When the reaction O-H* + MoCl5 → O-MoCl4* + HCl at a full inhibitor layer of butylphosphonic acid (bound by BuPO3H2 + OH* → PC4H10O3* + H2O; 3.4 per nm²), less one molecule per cell, on amorphous SiO2 with 4.1 OH/nm² (cell footprint 1.45 nm²) is calculated with optB88-vdW//r2SCAN+rVV10 (remark: not checked against measurements; one patch of a glass that a learned potential made; the separated products may be too high; the slab has a lower form), the reaction energy between isolated reactants and isolated products is -0.77 eV.